First-principles data

- beta-Ga2O3 (C2/m), Mg on Ga's site next to Zn on Ga's site, in its lowest form at each charge: r²SCAN (remark: the supercell may bias an open shell's anisotropy; not checked against measurements) slope of the formation energy with tensile biaxial strain in the (001) plane (charge -1, Fermi level at the valence band top) -127 meV/%, slope of the formation energy with tensile strain under uniaxial stress along [100] (charge -1, Fermi level at the valence band top) -49 meV/%
- quartz-type germanium dioxide, complex formed by an Al atom occupying a Ge lattice site and a N atom occupying an O lattice site, in its lowest form at each charge: DD-r2SCAN (remark: the supercell may bias an open shell's anisotropy; not checked against measurements) slope of the formation energy with tensile biaxial strain in the (001) plane (charge 0) -38 meV/%, slope of the formation energy with tensile strain under uniaxial stress along [100] (charge 0, minimum over orientations) -32 meV/%, slope of the formation energy with tensile strain under uniaxial stress along [100] (charge 0, maximum over orientations) 12 meV/%
- zircon-type ZrSiO4, complex formed by an Al atom occupying a Si lattice site and a N atom occupying an O lattice site, in its lowest form at each charge: r²SCAN (remark: the supercell may bias an open shell's anisotropy; not checked against measurements) slope of the formation energy with tensile biaxial strain in the (001) plane (charge +3, Fermi level at the valence band top) -189 meV/%, slope of the formation energy with tensile strain under uniaxial stress along [100] (charge +3, Fermi level at the valence band top, minimum over orientations) -111 meV/%, slope of the formation energy with tensile strain under uniaxial stress along [100] (charge +3, Fermi level at the valence band top, maximum over orientations) -70 meV/%
- alpha-alumina, complex formed by a N atom occupying an O lattice site and a Zr atom occupying an Al lattice site, in its lowest form at each charge: HSE06 (remark: the supercell may bias an open shell's anisotropy; not checked against measurements) slope of the formation energy with tensile biaxial strain in the (001) plane (charge +1, Fermi level at the valence band top) -271 meV/%, slope of the formation energy with tensile strain under uniaxial stress along [100] (charge +1, Fermi level at the valence band top, minimum over orientations) -112 meV/%, slope of the formation energy with tensile strain under uniaxial stress along [100] (charge +1, Fermi level at the valence band top, maximum over orientations) -85 meV/%